- clean TiN(100) surface, Mo(CO)6 adsorbed on a full inhibitor layer of CF3COOH (bound by CF3COOH → C2O2F3* + ½ H2; 5.6 per nm²), less one molecule per cell,, surface cell area 1.78 nm²: transition-state theory on rev-vdW-DF2//r2SCAN+rVV10 (remark: not checked against measurements; with estimated vibrations) Arrhenius activation energy Ea,des for desorption of the intact molecule, T = 250 °C 0.43 eV, log10 of the molecular desorption rate constant in s⁻¹ at 150 °C 11.2, log10 of the molecular desorption rate constant in s⁻¹ at 250 °C 12.2, log10 of the molecular desorption rate constant in s⁻¹ at 350 °C 12.9
- amorphous SiO2 with 4.1 OH per nm², reaction O-H* + HfCl4 → O-HfCl3* + HCl at a full inhibitor layer of phenol (bound by phenol + OH* → C6H5O* + H2O; 4.1 per nm²), less one molecule per cell,, 1.45 nm² cell: r2SCAN+rVV10 (remark: one patch of a glass that a learned potential made; the slab has a lower form) Bader charge on the reacting O atom in the transition state -1.50 e, Bader charge on the reacting H atom in the transition state 0.47 e, Bader charge on the reacting Hf atom in the transition state 2.53 e, Bader charge on the reacting Cl atom in the transition state -0.50 e
- CoSi2(111) terminating in a Si-Co-Si sandwich layer, without adsorbates, reaction MoCl5 → MoCl4* + Cl* at a full inhibitor layer of (dimethylamino)trimethylsilane (bound by SiMe3(NMe2) → SiC5H14N* + H*; 2.7 per nm²), surface cell area 1.10 nm²: rev-vdW-DF2//r2SCAN+rVV10 (remark: not checked against measurements; includes a rearrangement of the surface; other bonds change too; the inhibitors move aside, over an unknown barrier) reaction energy with the products still adsorbed, referenced to the separated reactants -1.80 eV
- amorphous MoO3 with 4.1 OH per nm² (a model of molybdenum's native oxide), reaction O-H* + MoCl5 → O-MoCl4* + HCl at a full inhibitor layer of (dimethylamino)trimethylsilane (bound by SiMe3(NMe2) + H* → SiC3H9* + C2H7N; 2.7 per nm²), 1.46 nm² cell: rev-vdW-DF2//r2SCAN+rVV10 (remark: not checked against measurements; a product has no bond to the surface, and might desorb; a surface atom is drawn up, over an unknown barrier; an electron may have moved between the precursor and the surface; its electronic state is in doubt; may be too low, as electrons probably enter the slab's coarsely sampled conduction band; one patch of a glass that a learned potential made) net reaction energy with reactants and products at infinite separation -0.75 eV
- (2×1)-O/W(110) with 1/2 ML of O at 3-fold sites, reaction [C4H9S]* + MoCl5 → Cl* + [C4H9S]MoCl4* at a full inhibitor layer of butanethiol (bound by BuSH → C4H9S* + ½ H2; 5.3 per nm²), less one molecule per cell,, surface cell area 1.70 nm²: rev-vdW-DF2//r2SCAN+rVV10 (remark: not checked against measurements; the reference layer relaxed to a lower form) reaction energy with the products still adsorbed, referenced to the separated reactants -1.07 eV, net reaction energy with reactants and products at infinite separation 0.31 eV
- AlN(0001), with NH2 on three in four of the top Al atoms and NH3 on the rest, carrying the product of N-H* + MoO2(acac)2 → N-MoO(OH)(acac)2*, reaction MoO(OH)(acac)2* + H2 → MoHO(OH)(acac)* + Hacac, surface cell area 1.00 nm²: HSE06-D3(BJ)//r2SCAN+rVV10 (remark: not checked against measurements; an unconfirmed saddle; the adsorbed and transition states count from slightly different forms of the surface; the polar slab has an unscreened field; the precursor's own reaction is doubtful; the saddle covers only part of the step) ΔE‡ (from the adsorbed state) 0.90 eV
- amorphous InGaZnO4 with 6.9 OH per nm², MoOCl4 adsorbed, 1.16 nm² cell, gas at 10 Pa: transition-state theory on ωB97M-V//r2SCAN+rVV10 (remark: not checked against measurements; includes a rearrangement of the surface; one patch of a glass that a learned potential made; the adsorbed molecule has a nearly broken bond; the slab has a lower form) log10 of the fractional coverage of physisorbed or chemisorbed intact molecules in equilibrium with the gas at 250 °C, not counting reactions 0.0
- a-HfO2 (6.7 OH/nm²), reaction O-[C3H9Si]* + InMe3 → O-InMe2* + [C3H9Si]Me (InMe3 = trimethylindium) at a full inhibitor layer of (dimethylamino)trimethylsilane (bound by SiMe3(NMe2) + H* → SiC3H9* + C2H7N; 2.5 per nm²), 10 Pa gas pressure, 1.19 nm² cell: transition-state theory on r2SCAN+rVV10 (remark: not checked against measurements; from a constrained structure, not a true saddle; one patch of a glass that a learned potential made; with estimated vibrations) log10 of the prefactor of the reaction from the adsorbed state in s⁻¹ at 250 °C 13.2, log10 of the surface reaction rate constant relative to the adsorbed state, k in s⁻¹, T = 250 °C -3.9
- Ru(0001)-(2×2)-O (0.25 ML, hcp sites), reaction Hf(NMe2)4 → C8H23HfN4* + H* (by C-H scission, on the surface's metal atoms; Hf(NMe2)4 = tetrakis(dimethylamido)hafnium) at a full inhibitor layer of aniline (bound by aniline → C6H6N* + ½ H2; 4.0 per nm²), surface cell area 1.76 nm²: optB88-vdW//r2SCAN+rVV10 (remark: not checked against measurements; a product has no bond to the surface, and might desorb) reaction energy with the products still adsorbed, referenced to the separated reactants 0.10 eV
- clean (0001) surface of cobalt, reaction Mo(NtBu)2(NMe2)2 → C12H29MoN4* + H* (by C-H scission; Mo(NtBu)2(NMe2)2 = bis(tert-butylimido)bis(dimethylamido)molybdenum), surface cell area 1.47 nm²: RPBE//r2SCAN+rVV10 (remark: r2SCAN+rVV10 missed its lab check on barriers) ΔE‡ (from the adsorbed state) 0.71 eV, transition-state energy relative to the separated reactants 1.94 eV
- Cu2O(100) with 5.6×10¹⁴ cm⁻² bridging OH (copper native oxide model), reaction O-H* + HfCl4 → O-HfCl3* + HCl at a full inhibitor layer of acetylacetone (enol) (bound by Hacac + OH* → C5H7O2* + H2O; 2.8 per nm²), less one molecule per cell,, 10 Pa gas pressure, 1.43 nm² cell: transition-state theory on r2SCAN+rVV10 (remark: not checked against measurements; the inhibitors move aside, over an unknown barrier; with estimated vibrations) log10 of the net rate per site in s⁻¹ at 150 °C, ignoring competing reactions -0.1, log10 of the net rate per site in s⁻¹ at 250 °C, ignoring competing reactions 2.4, log10 of the net rate per site in s⁻¹ at 350 °C, ignoring competing reactions 3.8
- amorphous Si3N4 with 4.3 NH2 and 4.3 NH per nm², carrying the product of CoCp(CO)2 → Co(C5H5)(CO)* + CO, reaction Co(C5H5)(CO)* + H2 → Co(C5H5)(CO)(H2) (which leaves the surface, with the co-reactant's H-H bond parted), 1.16 nm² cell: r2SCAN+rVV10 (remark: not checked against measurements; a lower path may exist; a spin crossing wasn't calculated; a structure isn't fully relaxed; its edge-sharing tetrahedra may be unusually reactive; its electronic state is in doubt; one patch of a glass that a learned potential made; the precursor's own reaction is doubtful; the slab has a lower form) ΔE‡ (from the adsorbed state) 0.97 eV, transition-state energy relative to the separated reactants 0.87 eV
- clean (110) surface of molybdenum, reaction MoO2Cl2 → MoO2Cl2* (between the inhibitors) at a full inhibitor layer of pyridine (bound by pyridine → C5H4N* + ½ H2; 4.6 per nm²), surface cell area 1.54 nm²: rev-vdW-DF2//r2SCAN+rVV10 (remark: not checked against measurements; the inhibitors move aside, over an unknown barrier) reaction energy with the products still adsorbed, referenced to the separated reactants -2.80 eV
- distorted cubic TaN(100), bare, trichloro(cyclopentadienyl)hafnium adsorbed, surface cell area 1.54 nm²: RPBE//r2SCAN+rVV10 (remark: not checked against measurements; a structure isn't fully relaxed; its electronic state is in doubt; the ideal slab's distortion is peculiar to this cell) molecular adsorption energy (negative if bound) -1.17 eV
- a-Al2O3 surface covered with fluorine at 7.2 atoms/nm², reaction Mo(PhEt)2 → Mo(PhEt)* + PhEt (Mo(PhEt)2 = bis(ethylbenzene)molybdenum), 10 Pa gas pressure, 2.22 nm² cell: transition-state theory on r2SCAN+rVV10 (remark: this method missed its lab check on sticking probabilities; a higher saddle may lie on the way; a lower path may exist; a structure isn't fully relaxed; one patch of a glass that a learned potential made; the saddle covers only part of the step; the slab has a lower form) log10 of the net rate per site in s⁻¹ at 150 °C, ignoring competing reactions -15.8, log10 of the net rate per site in s⁻¹ at 250 °C, ignoring competing reactions -12.0, log10 of the net rate per site in s⁻¹ at 350 °C, ignoring competing reactions -10.0, log10 of the net rate per site in s⁻¹ at 450 °C, ignoring competing reactions -8.6
- clean (111) surface of iridium, bis(ethylcyclopentadienyl)ruthenium adsorbed, 10 Pa gas pressure, 1.02 nm² cell: transition-state theory on rev-vdW-DF2//r2SCAN+rVV10 (remark: this method missed its lab check on desorption; crowded by its periodic images; the adsorbed molecule has a nearly broken bond) log10 of the fractional coverage of physisorbed or chemisorbed intact molecules in equilibrium with the gas at 250 °C, not counting reactions 0.0